Calculated properties

WMo3Se6Te2 (Pmm2) by OFR2 => theoretical widest gap near the Fermi level 0.791 eV, theoretical gap between filled and empty levels 0.791 eV
tantalum gallium silicide Ta5GaSi2 (Fmmm), Zn dopant on a Ga site, 1 in 4 by r2SCAN meta-GGA => substitution energy 0.88 eV
B4CO4, (110) slab, about 12 Å thick (on the ordered crystal's own axes), with S for the outermost O by HSE06 hybrid DFT => ionization energy 6.88 eV
Al2Si2O7 (P21/c) by HSE06 hybrid DFT => shortest distance between two atoms 1.587 Å
magnesium mercury telluride Mg3HgTe4 (P-43m) by PET-OMat-S (machine-learned potential) => formation energy -0.69 eV per atom
Mg-Y-Sn compound Mg14YSn (P-6m2), neutral missing Mg atom (next to 10 Mg and 2 Sn), 32-atom cell, from the pure elements by rMS-RPBEl (remark: doubtful: it includes the strain energy of another functional's geometry) => formation energy 0.83 eV
Pu-In compound PuIn (P4/mmm) by r2SCAN meta-GGA => magnetic moment 2.88 μB per atom
fluorite-type neptunium dihydride, Hf dopant on a Np site, 1 in 16 by HSE06 hybrid DFT (remark: not the ground state) => density of states within about 0.4 eV of the Fermi level 0.161 states/eV per atom, spin polarisation near the Fermi level -38.88 %, net spin moment of the cell 66.33 μB, largest spin moment on one atom 3.214 μB
indium aluminum selenide InAlSe2 (I4/mcm), P dopant on a Se site, 1 in 16 by HSE06 hybrid DFT => density of states within about 0.4 eV of the Fermi level 0.173 states/eV per atom
palladium indium antimonide Pd9In2Sb (P4/mmm), Cd dopant on an In site, 1 in 8 by r2SCAN meta-GGA => substitution energy 0.81 eV
gallium diiodide (Cm) by HSE06 hybrid DFT => theoretical widest gap near the Fermi level 3.079 eV, theoretical gap between filled and empty levels 3.079 eV
hafnium zirconium molybdenum nitride HfZrMoN3 (P-6m2), Ta dopant on a Zr site (site 1 of 2), 1 in 8 by HSEsol => density of states within about 0.4 eV of the Fermi level 0.392 states/eV per atom
CrBr2 (P42/mnm), (001) surface, 3.7 Å film by DFT (PBEsol) => largest spin moment on one atom 3.626 μB
Rb2PdI2Br4 (I4/mmm), neutral I on the Br site, 36-atom cell by HSE06 hybrid DFT => theoretical widest gap near the Fermi level 1.198 eV, theoretical gap between filled and empty levels 1.198 eV
Sr-Rh-Sn compound SrRhSn (P4/nmm), neutral B in an interstitial position, 24-atom cell, from the pure elements by DFT (PBEsol) => formation energy 0.76 eV
Rb5AuO2Po (P4/mmm), neutral missing O atom, 36-atom cell, from the pure elements by MS1 (remark: doubtful: it includes the strain energy of another functional's geometry) => formation energy 3.60 eV